## near-interface V_O in the nitrided-SiO2-on-Si(001) system, 2-coordinated site (all Si) in amorphous SiO2, 1.1 Å away from interface 1
TASK results
remark: one site in one model; shallow levels aren't counted
stable charge state throughout the Si band gap: 0.00 e

## 4H-SiC, sulfur on the carbon site complexed with vanadium on the silicon site, 4H polytype, charge +2, spin 1/2, on the quasi-cubic site of C and the quasi-cubic site of Si, about Cs symmetry, nucleus: C with 3 Si at 1.87 to 1.92 Å and 1 V at 1.88 Å, 1.88 Å from the atom with the most spin
r2SCAN on HSE06 geometries results
local spin population from Voronoi analysis: -0.050 electrons

## cubic Y2O3, calcium on the yttrium site complexed with zirconium on the yttrium site, charge -1, spin 1/2, on the Y site with 6 O at a mean 2.28 Å and the Y site with 6 O at a mean 2.28 Å, about C1 symmetry, nucleus: O with 1 Zr at 2.17 Å, 2 Y at 2.26 to 2.35 Å and 1 Ca at 2.44 Å, 2.17 Å from the atom with the most spin
r2SCAN on HSE06 geometries results
remark: in a test radical the isotropic part was over 25% off the all-electron value
isotropic part of the ¹⁷O hyperfine tensor: -15.5 MHz
¹⁷O anisotropic hfi parameter (A∥ − a)/2: -1.92 MHz

## trigonal YOF, selenium on the oxygen site
r2SCAN results
nearest-neighbour distance dNN of Se (neighbour: O), charge +6: 1.71 Å
Δr(Se) from the lattice site, q = +6: 2.26 Å
nearest-neighbour distance dNN of Se (neighbour: O), charge +4: 1.85 Å
Δr(Se) from the lattice site, q = +4: 1.95 Å
nearest-neighbour distance dNN of Se (neighbour: O), charge +2: 1.85 Å
Δr(Se) from the lattice site, q = +2: 0.40 Å

## vacancy on the Ga site near the interface of Al2O3 and As-terminated In0.5Ga0.5As (001), 2.4 Å into the In0.5Ga0.5As from interface 1, the upper As-terminated (001) face of In0.5Ga0.5As against Al2O3, at a site bonded to 4 As, Fermi level at the VBM of In0.5Ga0.5As, against α-Ga
HISS results
remark: one site in one model; the defect moves or rebonds away from this site; a hybrid's energy for a metal is a doubtful reference; not checked against measurements
formation energy (q = +1): 1.97 eV

## hexagonal GaN, manganese on the gallium site complexed with scandium on the gallium site, charge 0, spin 2, about Cs symmetry, nucleus: Ga with 4 N at 1.94 to 1.96 Å, 3.12 Å from the atom with the most spin, mean of 2 alike
DD-PBE0 on HSE06 geometries results
remark: the isotropic part lacks core polarization
A_iso(⁶⁹Ga): 10.5 MHz
⁶⁹Ga anisotropic hyperfine parameter b (A∥ = a + 2b): 0.74 MHz

## HfOF2 in amorphous form, ligand transfer F* + Sn(acac)2 → acac* + SnF(acac), which hands acac to a top Hf atom (originally bonded to 6 F), surface area of 1.39 nm² per cell
r2SCAN+rVV10 results
remark: not checked against measurements; one site of one small amorphous model
relative energy of the most stable bound configuration found, referenced to the separated reactants: -3.01 eV
reaction energy from the most strongly bound state found to the separated products: 2.16 eV

## reaction of ZrF3–OZr(OH)3 (model compound for ZrO2) with HF and the H3O⁺ ion that cleaves the Zr–O linkage in water, 3 more waters included explicitly, 1 mol dm⁻³ etchant with its components already associated, metal first takes up the new ligand
ωB97M-V/SMD//B3LYP-D4 results
remark: this method missed its lab check; the metal has fewer neighbors than in many solids, so may react far more easily than its film; the metal may hold too few waters; ωB97M-V's barriers on metals are below measured ones; forms with a further bridge, which can be much lower, were left out
gas-phase electronic contribution to ΔG‡ at 25 °C: 103.1 kJ/mol
implicit-solvent correction to the activation free energy at 25 °C: -60.7 kJ/mol
vibrational zero-point term in the activation Gibbs energy at T = 25 °C: -3.1 kJ/mol
finite-temperature enthalpy correction to the Gibbs free energy barrier (without ZPVE) at 25 °C: -0.2 kJ/mol
entropic component of the activation free energy (−TΔS, 25 °C): 1.6 kJ/mol

## zinc-blende ZnSe (F-43m, cubic), lead on the zinc site, charge +2, atom: Zn with 4 Se at 2.42 to 2.53 Å, 4.1 Å from the defect
HSE06 ΔSCF on r2SCAN geometries results
remark: such values missed their lab check, which had only other elements
EB(Zn 2p) − EB(Zn 2p, perfect crystal): 0.74 eV

## surface reaction cyclo[CH(SiH2)CHCHCHCH]* → cyclo[CH(SiH)CHCHCHCH]* + H* over the Si-terminated (210) facet of HfSi (axes b < c < a)
rev-vdW-DF2 results
Si-H bond length in the transition state (breaking bond): 1.76 Å
ν_imag of the transition state (magnitude, slab frozen): 440 1/cm
q_ads(TS), net Bader charge: -0.71 e
zero-point energy contribution to the forward activation barrier: -0.03 eV

## c-In2O3, rhodium on the indium site, In site surrounded by 6 O atoms averaging 2.18 Å away, m_tot(q = +1) = 1 μB, m_tot(q = 0) = 0 μB
HISS results
remark: the host also self-traps holes; such values missed their lab check
emission bandwidth at 0 K for hole capture by a center of charge 0: 0.46 eV

## hexagonal WC (P-6m2, hexagonal), WC prototype, isotropic in-plane tensile strain in (11-20), out-of-plane dimension relaxed
RPBE results
mean in-plane Cauchy stress at a biaxial strain of 0.8%: 6.67 GPa
mean in-plane Cauchy stress at a biaxial strain of 2%: 16.1 GPa
mean in-plane Cauchy stress at a biaxial strain of 4%: 30.0 GPa
mean in-plane Cauchy stress at a biaxial strain of 6%: 41.4 GPa
mean in-plane Cauchy stress at a biaxial strain of 8%: 50.4 GPa
mean in-plane Cauchy stress at a biaxial strain of 10%: 56.9 GPa

## TS for gas-phase protolytic ligand exchange between IrCl3 and (CH3)3CNH2 forming Ir((CH3)3CNH)Cl2 with release of HCl, on the triplet surface
ωB97X-D3(BJ) results
breaking iridium–chlorine bond distance: 2.53 Å
Mayer bond order of the scissile iridium–chlorine bond: 0.38
breaking hydrogen–nitrogen bond distance: 1.86 Å
Mayer bond order of the scissile hydrogen–nitrogen bond: 0.09
forming Ir–N bond length: 1.93 Å
MBO of the forming Ir–N bond: 1.01

## amorphous InZnO_x (In/Zn = 1/3), O atom (neighbours Zn at 1.89 Å (which has 3 O), Zn at 1.95 Å (4 O), Zn at 1.97 Å (5 O), In at 2.14 Å (5 O); 2.17 Å from the defect) at an O vacancy (charge 0; the missing O was bonded to 1 In and 3 Zn; nearest metals In at 1.7 Å, Zn at 1.8 Å, Zn at 2.1 Å, Zn at 2.5 Å and In at 3.3 Å)
r2SCAN results
remark: not checked against measurements; a learned potential made the glass; it may ionize in a larger cell; with the core hole its sign may differ
initial-state chemical shift of the O 1s binding energy from its mean in the defect-free film: 0.12 eV
initial-state ΔBE(O 1s) vs. the same atom without the defect: 0.71 eV

## Cl atom loss from gaseous AsCl2(NiPr2) to form AsCl(NiPr2)
r2SCAN-D4//ωB97X-D3(BJ) results
remark: not checked against measurements
0 K bond dissociation energy: 3.31 eV

## phosphosilicate glass (PSG) with P:Si = 1:8 (Si32P4O74 model), reaction Si-O + CH3OH → Si-OCH3 + H-O of one molecule with one Si-O bond, one representative site, d(Si–O) = 1.61 Å, ∠Si–O–Si = 162°, attacked Si bound to 4 O, leaving O to 2 Si
r2SCAN+rVV10 results
remark: the glass is a bond-switching model
calculated band gap at Γ of the host cell before the molecule is added: 5.77 eV
calculated band gap Eg of the simulation cell (Γ point, pre-reactive complex): 5.09 eV
calculated Eg (Γ point, TS): 5.64 eV
calculated HOMO–LUMO gap of the product cell at Γ: 5.52 eV